| compound | space group | system | method | remark | maximum zone-center phonon frequency (no LO-TO splitting) [cm^-1] |
|---|---|---|---|---|---|
| monoclinic ordered Ta0.875Nb0.125 | C2/m | - | PET-OMat-S (machine-learned potential) | without LO-TO splitting | 183 |
| tetragonal AuCs5O2S | P4/mmm | - | MACE-MPA-0 (machine-learned potential) | without LO-TO splitting | 522 |
| monoclinic Te8W5 | C2/m | - | MACE-MPA-0 (machine-learned potential) | without LO-TO splitting | 180 |
| NiCu5Al4 | P3m1 | - | SevenNet-l3i5 (machine-learned potential) | without LO-TO splitting | 326 |
| CsCl-type AgSc | - | +0.5% equibiaxial strain in (001) | GGA-PBEsol | without LO-TO splitting | 167 |
| monoclinic ordered AlSe0.5S0.5 | P2/m | - | r²SCAN | without LO-TO splitting | 480 |
| rhombohedral Al2As5B2Ga | R3m | - | PET-OMat-S (machine-learned potential) | without LO-TO splitting | 619 |
| tetragonal CdGa2Ti | P4/mmm | - | WC | without LO-TO splitting | 239 |
| rhombohedral Bi2CaS4 | R-3m | - | DFT-LDA | without LO-TO splitting | 280 |
| orthorhombic MgMn3Ni3Y5 | Imm2 | - | MACE-MPA-0 (machine-learned potential) | without LO-TO splitting | 180 |
| rhombohedral ordered In0.375Al0.625P0.125As0.875 | R3m | - | MACE-MPA-0 (machine-learned potential) | without LO-TO splitting | 354 |
| rhombohedral NiSi2TiV2 | R-3m | - | PET-OMat-S (machine-learned potential) | without LO-TO splitting | 371 |
| hexagonal AgMg3RhY3Zn | P-6 | - | PET-MAD-S 1.6 (machine-learned potential) | without LO-TO splitting | 250 |
| orthorhombic BiNa2Rb | Pmmn | - | GGA-PBEsol | without LO-TO splitting | 178 |
| cubic Ba6O8Ti | Fm-3m | - | SevenNet-l3i5 (machine-learned potential) | without LO-TO splitting | 509 |
| YCuTe2 | P-3m1 | - | AM05+U | without LO-TO splitting | 191 |
| Rb2BaSiSe4 | I-42m | - | GGA-PBEsol | without LO-TO splitting | 399 |
| RbAuSe | Cmcm | +1% biaxial strain in the (001) plane | GGA-PBEsol | without LO-TO splitting | 236 |
| triclinic C18H4F4N4Se4 | P-1 | - | rVV10 | without LO-TO splitting | 3136 |
| trigonal C6FeGe2N6 | P-3 | - | r2SCAN+rVV10 | without LO-TO splitting | 2262 |
| Hf3Te2Se | R32 | - | r²SCAN | without LO-TO splitting | 198 |
| Y5Cu4Ga | P4/mmm | - | PET-MAD-S 1.6 (machine-learned potential) | without LO-TO splitting | 168 |
| monoclinic Rb2Se5 | C2/m | - | PET-MAD-S 1.6 (machine-learned potential) | without LO-TO splitting | 264 |
| tetragonal BaHMgSb | P4/nmm | - | GGA-PBEsol | without LO-TO splitting | 767 |